Crystal; System; Functional; Remark; Result
O vacancy near the interfaces of HfO2 over SiO2 on Si(110); 0.5 Å into the amorphous SiO2 from interface 1, the upper (110) face of Si against SiO2, total charge +1, reaction: among the atoms of Si-H-Si, a step that breaks Si-H and forms Si-Si and O-H; DFT-r2SCAN; "one path at one site in one model; a more direct path may be much lower; more than one step, with one saddle converged; the products have a lower arrangement; only H's modes are counted; not checked against measurements"; "zero-point correction to the forward barrier (with hydrogen) -0.082 eV; zero-point correction to the forward barrier (with deuterium) -0.058 eV; zero-point correction to the reverse barrier (with hydrogen) -0.122 eV; zero-point correction to the reverse barrier (with deuterium) -0.087 eV; zero-point correction to the reaction energy (with hydrogen) 0.040 eV; zero-point correction to the reaction energy (with deuterium) 0.029 eV"
near-interface Ge dangling bond with three Ge back-bonds at GeO2/Ge(001); 1.5 Å into the Ge from interface 2, total charge 0, reaction: Ge-H → H in one of that atom's back bonds; DFT-r2SCAN; "one path at one site in one model; only H's modes are counted, with one too many at the saddle; not checked against measurements"; "zero-point correction to the forward barrier (with hydrogen) -0.029 eV; zero-point correction to the forward barrier (with deuterium) -0.020 eV; zero-point correction to the reverse barrier (with hydrogen) -0.008 eV; zero-point correction to the reverse barrier (with deuterium) -0.005 eV; zero-point correction to the reaction energy (with hydrogen) -0.021 eV; zero-point correction to the reaction energy (with deuterium) -0.015 eV"
O vacancy near the SiO2/Al0.25Ga0.75N interface, polar faces of Al0.25Ga0.75N; 1.0 Å into the amorphous SiO2 from interface 1, the metal face, (0001), of Al0.25Ga0.75N against SiO2, total charge +2, reaction: H in the O vacancy + H on a nearby anion → the vacancy + H2; DFT-r2SCAN; "one path at one site in one model; the H2 is bound to the site; only H's modes are counted, with one too many at the saddle; not checked against measurements"; "zero-point correction to the forward barrier (with hydrogen) -0.086 eV; zero-point correction to the forward barrier (with deuterium) -0.061 eV; zero-point correction to the reverse barrier (with hydrogen) -0.006 eV; zero-point correction to the reverse barrier (with deuterium) -0.004 eV; zero-point correction to the reaction energy (with hydrogen) -0.080 eV; zero-point correction to the reaction energy (with deuterium) -0.057 eV"
an N vacancy near the interface of Al2O3 on GaN(0001); 6.1 Å into the GaN from interface 2, the N face, (000-1), of GaN against Al2O3, total charge +2, reaction: H in the N vacancy → the vacancy + H on a nearby anion; DFT-r2SCAN; "one path at one site in one model; the products have a lower arrangement; only H's modes are counted; not checked against measurements"; "zero-point correction to the forward barrier (with hydrogen) 0.010 eV; zero-point correction to the forward barrier (with deuterium) 0.007 eV; zero-point correction to the reverse barrier (with hydrogen) -0.158 eV; zero-point correction to the reverse barrier (with deuterium) -0.111 eV; zero-point correction to the reaction energy (with hydrogen) 0.167 eV; zero-point correction to the reaction energy (with deuterium) 0.118 eV"
missing O atom near the interface of amorphous La2O3 with amorphous HfO2; 0.5 Å into the amorphous HfO2 from interface 1, total charge +1, reaction: H in the O vacancy → the vacancy + H on a nearby anion; DFT-r2SCAN; "one path at one site in one model; the end is hardly a minimum; only H's modes are counted, with one too many at the saddle; not checked against measurements"; "zero-point correction to the forward barrier (with hydrogen) 0.083 eV; zero-point correction to the forward barrier (with deuterium) 0.058 eV; zero-point correction to the reverse barrier (with hydrogen) -0.011 eV; zero-point correction to the reverse barrier (with deuterium) -0.008 eV; zero-point correction to the reaction energy (with hydrogen) 0.093 eV; zero-point correction to the reaction energy (with deuterium) 0.066 eV"
As dangling bond with one As, one Ga and one In back-bond near the Al2O3/As-terminated In0.5Ga0.5As(001) interface; 1.4 Å into the In0.5Ga0.5As from interface 2, the lower As-terminated (001) face of In0.5Ga0.5As against Al2O3, total charge 0, reaction: As-F + H2O → As-OH + HF; DFT-r2SCAN; "one path at one site in one model; the end was held apart, and is no minimum; the top is that of another move than the named bonds'; more than one step, with one saddle converged; the path dips below its end; the end differs between HSE06 and r2SCAN; only H's modes are counted, with one too many at the saddle; not checked against measurements"; "zero-point correction to the forward barrier (with hydrogen) -0.009 eV; zero-point correction to the forward barrier (with deuterium) -0.007 eV; zero-point correction to the reverse barrier (with hydrogen) 0.046 eV; zero-point correction to the reverse barrier (with deuterium) 0.033 eV; zero-point correction to the reaction energy (with hydrogen) -0.056 eV; zero-point correction to the reaction energy (with deuterium) -0.039 eV"
reaction Mo((CH3)3CN)2(N(CH3)2)2* → Mo((CH3)3CN)2(CH3NCH2)(N(CH3)2)* + H* on Si-terminated Mo3Si(110); -; rev-vdW-DF2; -; zero-point correction to the forward barrier -0.11 eV